DFT results

compound  space group  method  remark  formation energy per atom [eV atom⁻¹]
IrC4N2H4Br2  Cmmm  rVV10  -  -0.14
Zn2Ge2As3P  C2  MACE-MPA-0 (machine-learned potential)  -  -0.18
Cd3BeS4  P-43m  PET-MAD-S 1.6 (machine-learned potential)  -  -0.90
Cu2CaGeSe4  I-4  SCAN  -  -0.64
RhLaH6  R-3m  vdW-DF3-opt1  -  -0.53
Co2NbTi3  P4/mmm  DFT-LDA  -  -0.30
Zr2NbTe3SSe2  Cm  MACE-MPA-0 (machine-learned potential)  doubtful: it includes the strain energy of another functional's geometry  -0.96
In5GaP3Sb3  P3m1  DFT (PBEsol)  -  -0.10
MnAu6Zn  C2/m  r2SCAN meta-GGA  doubtful: it includes the strain energy of another functional's geometry  -0.17
Pb3MgS2SeTe  I4mm  PET-MAD-S 1.6 (machine-learned potential)  -  -0.76
CsBaP  F-43m  SCAN+rVV10  -  -0.71
SnAuSr2  Amm2  rev-vdW-DF2  doubtful: it relaxed to a cell whose proportions differ from the given one's by over 8%  -0.68
Cr4V3  R-3  DFT (PBEsol)  -  -0.09
Ni7Pt5  P2  r2SCAN meta-GGA  doubtful: it includes the strain energy of another functional's geometry  -0.09
Pb3Mg2S3Se2  Imm2  DFT (PBEsol)  -  -0.81
MoMgN2  P63mc  vdW-DF3-opt1  -  -0.82
Pt15Fe4Mn  P4/mmm  r2SCAN meta-GGA  -  -0.34
LuLa5As6  C2/m  HSE06 hybrid DFT  doubtful: it includes the strain energy of another functional's geometry  -1.79
TlAsH4  C2  PET-OMat-S (machine-learned potential)  -  0.25
NbRuCoTi  F-43m  HSE06 hybrid DFT  not the ground state; doubtful: it includes the strain energy of another functional's geometry  -0.56
Sn2Pt5Sc  I4/mmm  r2SCAN meta-GGA  -  -0.59
Ga2CoFeV2Mo2  P-4m2  DFT (PBEsol)  -  -0.01
AgLaKFrCl6  F-43m  PET-MAD-S 1.6 (machine-learned potential)  -  -2.12
CrNb3  C2/m  r2SCAN meta-GGA  -  0.14